CN3Zr4 in No. 47 by GGA-PBEsol => average DOS within approximately ±0.4 eV of the Fermi level 0.317 states/eV per atom
HfMoS4Se4W2 in No. 6 by r2SCAN+D3(BJ) => mass density 7.533 g/cm3, average nearest-neighbor distance ⟨dNN⟩ 2.463 Å, unit-cell parameter a 6.559 Å, unit-cell edge length b 3.314 Å, c lattice constant 11.44 Å, β (conventional cell) 105.7 °
HfO2 in No. 29, (100) surface plane, 10.5 Å thin film by HSE06@PBE => ionisation energy 8.29 eV
Se4SnTi in No. 11, 2D slab, 2 layers thick by LDA => conduction band minimum below the vacuum level 5.67 eV
As3Ga2In in No. 44, (100) surface plane, 4.1 Å thin film by PBE0@PBE => calculated energy gap 2.88 eV
Nb in Im-3m, (001) surface, 8.2 Å film by GGA-PBE (remark: doubtful: it includes the strain energy of another functional's geometry) => surface energy γ 2.34 J m-2 [lab value: Nb (Im-3m): mean surface energy 2.21 J/m² (at melting point, in vacuum, zero creep)]
ilmenite-type O3SnZn, (0001) surface plane, 9.5 Å thin film by GGA-PBE => ionisation energy 6.87 eV
MnP-type PtSi, (010) surface plane, 10.8 Å thin film by AM05 => average DOS within approximately ±0.2 eV of the Fermi level 0.319 states/eV per atom
CaO4Pt3 in No. 223, neutral V_Ca center, 32-site supercell by GGA-PBEsol => average DOS within approximately ±0.4 eV of the Fermi level 0.230 states/eV per atom
Al3Ru2 in No. 139 by GGA-PBE => average DOS within approximately ±0.2 eV of the Fermi level 0.262 states/eV per atom
Mg3CdZn4O8 in P3m1 by GGA-PBEsol => harmonic average of the effective mass of holes over crystal directions 0.621 m_0, mixing enthalpy with respect to P3m1 CdZnO2 and P3m1 MgZnO2 -1.491 meV atom⁻¹
B1 CNb, (110) surface plane, 9.4 Å thin film by GGA-PBE (remark: doubtful: it includes the strain energy of another functional's geometry) => surface energy γ 2.96 J m-2 [lab value: CNb (Fm-3m): mean surface energy 2.35 J/m²]
C14 TaCo2 in P63/mmc, Ru substituting for Co (site 2 of 2), 1 in 24 by GGA-PBE => unit-cell parameter a 4.766 Å, c lattice constant 7.799 Å, average distance from the dopant site to its 6 nearest neighbors 2.450 Å, relative change in volume per atom 0.765 %
honeycomb IrNa2O3, neutral V_Na center (site 3 of 3), 36-site supercell by HSE06 => total spin magnetic moment of the cell 7 Bohr magnetons, largest atomic spin magnetic moment 0.583 Bohr magnetons
C15 ZrV2 in Fd-3m, Hf substituting for Zr, 12.5% Hf by LDA => average DOS within approximately ±0.4 eV of the Fermi level 1.674 states/eV per atom
2H-CSi, Al_Si center, 25% Al doping, -0.5% biaxial strain in the (0001) plane by HSE06 => calculated E_gap (HOMO-LUMO) 0.000 eV
GaN2Sc in No. 166, (11-20) surface plane, 6.2 Å thin film by GGA-PBEsol => surface energy γ 2.12 J m-2
Al2Pt, (110) slab, t ≈ 8 Å, outermost Al atoms replaced with Ga by GGA-PBEsol => average nearest-neighbor distance ⟨dNN⟩ 2.503 Å, separation of the outermost nuclei along the surface normal 6.113 Å, minimum distance d_min from a substitution site to any atom in the rest of the slab 2.507 Å
rock-salt CsCl in Fm-3m by WC => calculated energy gap 5.01 eV [lab value: CsCl (CsCl type, Pm-3m): band gap 8.3 eV (mostly low-temperature values)]
AlGaIn2O6 in No. 8 by GGA-PBEsol => me* 0.25 m_0
rokühnite (Cl2FeH4O2), (110) surface plane, 5.8 Å thin film by r²SCAN => surface energy γ 0.07 J m-2
O2Zr in No. 29, (100) surface plane, 7.9 Å thin film by GGA-PBEsol (remark: doubtful: the cells may differ in a second way, such as a distortion that only some of them made, so their differences needn't come from the stated change) => ionisation energy 7.34 eV
GaInS2 in No. 160, 2D slab, 1L by GGA-PBEsol (remark: doubtful: it includes the strain energy of another functional's geometry) => formation energy -0.57 eV/atom
beta-cristobalite O2Si in No. 122, Al_Si center, biaxial ε∥ = +1% on (001), doping level 1/8 by SevenNet-0 (machine-learned potential) => energy of substitution 1.88 eV